DFT results

an O vacancy with added NH near the a-Al2O3/a-InGa3Zn2O8 interface (0.3 Å into the amorphous InGa3Zn2O8 from interface 1) was studied in r2SCAN meta-GGA (remark: one site in one model; shallow levels aren't counted; the passivant doesn't stay bonded at the defect), where its equilibrium charge state for E_F = E_VBM of a-InGa3Zn2O8 equals 1 e and its equilibrium defect charge in the n-type limit, E_F = E_C of amorphous InGa3Zn2O8 equals 0.00 e.